When SiC (α, P63mc) is measured, the band gap is 3.03 eV (0 K). PBEsol+D3(BJ) gives SiC in P3m1 a theoretical largest eigenvalue gap in the neighborhood of the Fermi level of 1.631 eV and a theoretical HOMO-LUMO energy gap ΔE_HL of 1.631 eV.
Measurements on undoped BN (cubic, F-43m) find a band gap of 6.1 eV (single crystal, indirect, absorption onset, reflectance and transmittance). PBE+D3 gives O substituting for N in BN in F-43m (1 in 27) a theoretical largest eigenvalue gap in the neighborhood of the Fermi level of 4.344 eV and a theoretical HOMO-LUMO energy gap ΔE_HL of 0.000 eV.